Computed values

compound & case & theory & remark & result \\
\hline
intermediate in the addition WO$_{2}$Cl$_{2}$(g) + NH$_{3}$(g) → W(NH$_{2}$O)(OH)Cl$_{2}$(g) & singlet, whose only reacting bonds are the old H-N and the new N-O & ωB97X-D3(BJ) & - & H–N distance (bond broken in the reaction) 1.03 Å; Mayer bond order of the H–N bond broken in the reaction 0.93; H–O separation for the bond created by the reaction 2.09 Å; Mayer bond order (MBO) of the H–O bond created during the reaction 0.04; N–O separation for the bond created by the reaction 1.38 Å; Mayer bond order (MBO) of the N–O bond created during the reaction 1.08 \\
product complex (PC) for SiH$_{3}$N(CH$_{3}$)$_{2}$ + HCOOH → SiH$_{3}$OCHO + HN(CH$_{3}$)$_{2}$ (protolysis, gas phase) & singlet state & ωB97X-D3(BJ) & - & H–N separation for the bond created by the reaction 1.02 Å; Mayer bond order (MBO) of the H–N bond created during the reaction 0.95 \\
reactant complex of the gas-phase reaction Hf(N(CH3)2)3Cp + SiH3NHSiH3 → Hf(N(SiH3)2)(N(CH3)2)2Cp + HN(CH3)2 & singlet; second reactant: a molecular model of an imide bridge; surface modeled: silicon nitride & ωB97X-D3(BJ) & - & H–N separation for the bond created by the reaction 2.04 Å; Mayer bond order (MBO) of the H–N bond created during the reaction 0.06 \\
transition state of the gas-phase reaction RuO4 + Si(NH2)4 → RuO3(NHSi(NH2)3)(OH) & singlet path; second reactant: a molecular model of an amino group; surface modeled: silicon nitride & ωB97X-D3(BJ) & spin-contaminated & bond-breaking H···N distance 1.34 Å; H-N Mayer bond order (breaking bond) 0.37; bond-forming Ru···N distance 2.18 Å; Mayer's bond order for the nascent ruthenium-nitrogen bond 0.64; bond-forming H···O distance 1.16 Å; Mayer's bond order for the nascent hydrogen-oxygen bond 0.57 \\
pre-reactive complex of WO$_{2}$Cl$_{2}$ and NH$_{3}$ in their gas-phase addition to form W(NH$_{2}$O)(OH)Cl$_{2}$ & singlet state & ωB97X-D3(BJ) & - & H–N distance (bond broken in the reaction) 1.02 Å; Mayer bond order of the H–N bond broken in the reaction 0.96; H–O separation for the bond created by the reaction 2.80 Å; Mayer bond order (MBO) of the H–O bond created during the reaction 0.00; N–O separation for the bond created by the reaction 2.70 Å; Mayer bond order (MBO) of the N–O bond created during the reaction 0.00 \\
the gas-phase reaction Ru(chd)(CO)2 + Si(NH2)4 → RuH(NHSi(NH2)3)(chd)(CO)2 & second reactant: a molecular model of an amino group; surface modeled: silicon nitride; chd: 1,3-cyclohexadiene & ωB97X-D3(BJ) & a species has a lower, rearranged form; the path may end in a higher isomer of the product & hydrogen–nitrogen distance across the broken bond in the product 3.66 Å; product Mayer bond order for the broken hydrogen–nitrogen bond 0.02; length of the new ruthenium–hydrogen bond in the reaction product 1.61 Å; Mayer bond index for the Ru-H bond formed in the product 0.77; length of the new ruthenium–nitrogen bond in the reaction product 2.14 Å; Mayer bond index for the Ru-N bond formed in the product 0.64 \\
the reactant complex of the gas-phase reaction NH3 + Si(O)(OSiH3)2 → Si(OH)(NH2)(OSiH3)2 & singlet; second reactant: a molecular model of a silanone, which is an Si=O; surface modeled: silica & ωB97X-D3(BJ) & - & H–N distance (bond broken in the reaction) 1.02 Å; Mayer bond order of the H–N bond broken in the reaction 0.96; H–O separation for the bond created by the reaction 2.97 Å; Mayer bond order (MBO) of the H–O bond created during the reaction 0.00; Si–N separation for the bond created by the reaction 1.93 Å; Mayer bond order (MBO) of the Si–N bond created during the reaction 0.67 \\
transition state of the gas-phase reaction Ru(dmbd)(CO)2 + Si(NH2)(OSiH3)3 → RuH(NHSi(OSiH3)3)(dmbd)(CO)2 & singlet path; second reactant: a molecular model of an amino group on oxide; surface modeled: silicon oxynitride; dmbd: 2,3-dimethylbutadiene & ωB97X-D3(BJ) & - & bond-breaking H···N distance 1.58 Å; H-N Mayer bond order (breaking bond) 0.19; bond-forming Ru···H distance 1.59 Å; Mayer's bond order for the nascent ruthenium-hydrogen bond 0.64; bond-forming Ru···N distance 2.15 Å; Mayer's bond order for the nascent ruthenium-nitrogen bond 0.51 \\
reactant complex of the gas-phase reaction C6H5NH2 + Si(OH)3(Si(OH)3) → SiH(OH)3 + Si(OH)3(NHC6H5) & singlet; second reactant: a molecular model of an oxygen vacancy, which is an Si-Si bond; surface modeled: silica & ωB97X-D3(BJ) & - & H–N distance (bond broken in the reaction) 1.01 Å; Mayer bond order of the H–N bond broken in the reaction 0.97; Si–Si distance (breaking bond) 2.33 Å; breaking Si–Si bond order from Mayer analysis 0.89; H–Si separation for the bond created by the reaction 3.49 Å; Mayer bond order (MBO) of the H–Si bond created during the reaction 0.00 \\
transition state of the gas-phase reaction HN(CH3)2 + Si(OCH3)(OSiH3)3 → CH3OH + Si(OSiH3)3(N(CH3)2) & singlet path, step 1 of 2; second reactant: a molecular model of a methoxy group; surface modeled: silica & ωB97X-D3(BJ) & - & H–N distance (bond broken in the reaction) 1.02 Å; Mayer bond order of the H–N bond broken in the reaction 0.90; Si–O distance (bond broken in the reaction) 2.26 Å; Mayer bond order of the Si–O bond broken in the reaction 0.20; H–O separation for the bond created by the reaction 2.05 Å; Mayer bond order (MBO) of the H–O bond created during the reaction 0.03 \\
the transition state of the gas-phase reaction Si(CH3)3(N(CH3)2) + SiH3OH → Si(CH3)3(OSiH3) + HN(CH3)2 & singlet path; second reactant: a molecular model of a lone silanol, in its smallest model; surface modeled: silica & ωB97X-D3(BJ) & - & bond-forming H···N distance 1.07 Å; Mayer's bond order for the nascent hydrogen-nitrogen bond 0.79 \\
transition state of the gas-phase reaction Si(CH3)3(NHSi(CH3)3) + SiH3NHSiH3 → Si(CH3)3(N(SiH3)2) + Si(CH3)3(NH2) & singlet path; second reactant: a molecular model of an imide bridge; surface modeled: silicon nitride & ωB97X-D3(BJ) & - & bond-forming H···N distance 1.04 Å; Mayer's bond order for the nascent hydrogen-nitrogen bond 0.84 \\
gas-phase reaction MoOCl4 + Si(NH2)(OSiH3)3 → Mo(NHSi(OSiH3)3)(OH)Cl4 & second reactant: a molecular model of an amino group on oxide; surface modeled: silicon oxynitride & ωB97X-D3(BJ) & - & hydrogen–nitrogen distance across the broken bond in the product 3.04 Å; product Mayer bond order for the broken hydrogen–nitrogen bond 0.00; length of the new molybdenum–nitrogen bond in the reaction product 1.89 Å; Mayer bond index for the Mo-N bond formed in the product 1.27; length of the new hydrogen–oxygen bond in the reaction product 0.97 Å; Mayer bond index for the H-O bond formed in the product 0.91 \\
the product complex of the gas-phase protolysis Cu(Me-amd) + CH3OH → Cu(CH3O) + HMe-amd & singlet; HMe-amd: N,N'-dimethylacetamidine, Me-amd: N,N'-dimethylacetamidinate & ωB97X-D3(BJ) & - & H–N separation for the bond created by the reaction 1.00 Å; Mayer bond order (MBO) of the H–N bond created during the reaction 0.98 \\
gas-phase reaction Zr(N(CH3)2)4 + Si(NH2)4 → Zr(NHSi(NH2)3)(N(CH3)2)3 + HN(CH3)2 & second reactant: a molecular model of an amino group; surface modeled: silicon nitride & ωB97X-D3(BJ) & - & newly formed H–N bond distance in product 2 1.01 Å; MBO of the newly formed H–N bond in product 2 0.98 \\
reactant complex of the gas-phase protolysis Rh(Me-amd)(CO)2 + HCOOH → Rh(HCOO)(CO)2 + HMe-amd & singlet; HMe-amd: N,N'-dimethylacetamidine, Me-amd: N,N'-dimethylacetamidinate & ωB97X-D3(BJ) & - & H–N separation for the bond created by the reaction 1.74 Å; Mayer bond order (MBO) of the H–N bond created during the reaction 0.07 \\